Simulation summary

r2SCAN molecular dynamics run on cubic aluminium antimonide (space group F-43m), Al primary knock-on atom (PKA), primary knock-on atom with 4 bonds to Sb, directed along [-1 -0.72 0.65], 11° from head-on with a bonded neighbor, aimed 0.5 Å wide of the Sb atom 2.6 Å ahead, 144-atom system at 0 K (remark: not checked against measurements; from the kinematics of one head-on collision with a free atom) finished: minimum incident H ion energy to transfer the threshold displacement energy (any surviving defect) = 130 eV, minimum incident He ion energy to transfer the threshold displacement energy (any surviving defect) = 40.0 eV, minimum incident B ion energy to transfer the threshold displacement energy (any surviving defect) = 22.0 eV, minimum incident F ion energy to transfer the threshold displacement energy (any surviving defect) = 18.6 eV, minimum incident Ar ion energy to transfer the threshold displacement energy (any surviving defect) = 18.7 eV, minimum incident As ion energy to transfer the threshold displacement energy (any surviving defect) = 23.1 eV